DFT results

## Mg₂Pb (No. 225)
r2SCAN results
net spin moment: 0.00 μB/atom

## Na₂TiGeO₅ (No. 129)
HSE06 results
theoretical band gap: 5.37 eV

## Ba₄Bi₂O (No. 107)
HSE06 results
net spin moment: 0.00 μB/atom

## LaCoN₃ (No. 12)
r2SCAN results
lowest antisite pair formation energy: 2.54 eV

## La₂Pd₃Au₄ (No. 69)
r2SCAN results
heat of formation: -0.78 eV/atom

## Ca₃N₂ (No. 206)
HSE06 results
theoretical minimum direct band gap: 2.10 eV
expt.: band gap 1.55 eV (α, anti-bixbyite)

## SrV₆O₁₁ (No. 40)
r2SCAN+U results
net spin moment: 0.33 μB/atom

## BiGa(BO₃)₂ (No. 5), (111̄) surface plane
r2SCAN results
surface energy σ: 0.76 J/m^2

## Np₃Ni₈Zn (No. 166)
r2SCAN results
heat of formation: -0.26 eV/atom

## Ba₂NbVO₆ (No. 139)
HSE06 results
volume: 13.2 Å³ per atom

## Ba₂HfO₄ (No. 55)
r2SCAN results
ρ_calc: 7.29 g/cm³
formation energy with respect to competing phases: 143 meV atom⁻¹
atomisation energy per atom: 6.39 eV/atom

## Gd₂PI₂ (No. 164)
r2SCAN+rVV10 results
maximum local moment m_max: 7.04 μ_B
magnetisation μ_0M: 0.00 T
magnitude of the spin polarization at the Fermi level: 0.00 %
lowest energy among non-FM spin configurations, referenced to FM: -4 meV per magnetic atom